{"formula": "BaCuGa2", "sg": "Cmcm, orthorhombic", "xc": "DFT-HSE06", "remark": "doubtful: it includes the strain energy of another functional's geometry", "formation enthalpy [eV per atom]": -0.37}
{"formula": "Y2Pd6B", "sg": "R-3m, rhombohedral", "xc": "DFT-PBEsol", "volume [Å³ per atom]": 15.8}
{"formula": "MoSTe", "sg": "Pmmn, orthorhombic", "xc": "HSE06+D3", "calculated direct band gap [eV]": 1.468}
{"formula": "(1 1 0)-oriented VMnAl2 surface", "sg": "F-43m, cubic", "case": "film thickness 8.3 Å", "xc": "HLE16", "remark": "doubtful", "E_vac − EF [eV]": 5.00}
{"formula": "Ca2Zn2SiGe", "sg": "P-6m2", "case": "(11-20) surface, 8.4 Å film", "xc": "HSEsol", "remark": "doubtful: it includes the strain energy of another functional's geometry", "specific surface energy [J/m2]": 1.19}
{"formula": "VNi", "sg": "P4/nmm, tetragonal", "case": "Au_{Ni} center, 1 in every 16 substituted", "xc": "DFT-HSE06", "average DOS within approximately ±0.4 eV of the Fermi level [states/eV per atom]": 0.594}
{"formula": "(0 1 0)-oriented CuNiSbS3 surface", "sg": "P212121, orthorhombic", "case": "film thickness 7.4 Å", "xc": "DFT-HSE06", "specific surface energy [J/m2]": 0.62}
{"formula": "Mo9NiSi6", "sg": "C2, monoclinic", "case": "Si_{Mo}^× center (15-fold site), vs. pure elements, 32 atoms/cell", "xc": "DFT (LDA)", "remark": "doubtful: it includes the strain energy of another functional's geometry", "energy of formation [eV]": 1.50}
{"formula": "PdPt3Sn8", "sg": "Pm-3m, cubic", "xc": "DFT-PBEsol", "volume [Å³ per atom]": 22.5}
{"formula": "MnPtSe3S", "sg": "Pm, monoclinic", "xc": "r2SCAN+rVV10", "average distance from Se to its 3 nearest neighbors [Å]": 2.500, "average distance from S to its 3 nearest neighbors [Å]": 2.391}
{"formula": "ZnIn2SnN4", "sg": "Pmm2", "xc": "DFT-PBEsol", "theoretical density [g/cc]": 6.716, "average nearest-neighbour interatomic distance [Å]": 2.067, "cell length a [Å]": 3.456, "unit-cell parameter b [Å]": 6.924, "c-axis length [Å]": 4.853, "average distance from In to its 4 nearest neighbors [Å]": 2.157}
{"formula": "MgPt5Sn", "sg": "P4/mmm", "case": "neutral Mg-on-Pt antisite (12-fold site), 28-atom cell", "xc": "DFT-r2SCAN", "mean radial shift ⟨Δr⟩ of the defect's first neighbours (negative if inward) [Å]": 0.003, "maximum host-atom displacement [Å]": 0.095}
{"formula": "TaMnNi5Rh", "sg": "Pmmm, orthorhombic", "xc": "DFT-r2SCAN", "volume [Å³ per atom]": 12.1}
{"formula": "Sr2InNbO6", "sg": "P21/c, monoclinic", "case": "Zr_{Nb} center, 1 in every 4 substituted", "xc": "DFT-PBEsol", "net spin magnetisation per cell [μB]": 0.928, "largest on-site spin moment [μB]": 0.082}
{"formula": "Li2BeGe", "sg": "Imm2, orthorhombic", "xc": "SevenNet-l3i5 (machine-learned potential)", "incompressibility [GPa]": 73}
{"formula": "(10-10)-oriented Co2In3 surface", "sg": "P-3m1, trigonal", "case": "film thickness 11.3 Å", "xc": "PET-OMat-S (machine-learned potential)", "specific surface energy [J/m2]": 1.23}